Computed values

PtHfGe in Pnma, no. 62, +0.5% biaxial strain in the (010) plane by HSE12s -> energy relative to the unstrained cell 0.772 meV/atom, mean in-plane stress, positive in tension 1.492 GPa
Al₄SrBaS₈ in C222, no. 21, +2% biaxial strain in the (100) plane, other dimensions held by r2SCAN -> energy relative to the unstrained cell 4.489 meV/atom, mean in-plane stress, positive in tension 1.447 GPa
HgCd₄Te₂Se₃ in Cm, no. 8, +3% biaxial strain in the (100) plane, other dimensions held by PBEsol -> energy relative to the unstrained cell 16.02 meV/atom, mean in-plane stress, positive in tension 2.792 GPa
niobium trisulfide-I in P1̄, no. 2, +4.5% shear strain between [100] and [010] by r2SCAN+D3(BJ) -> energy relative to the unstrained cell 4.257 meV/atom, shear stress 1.597 GPa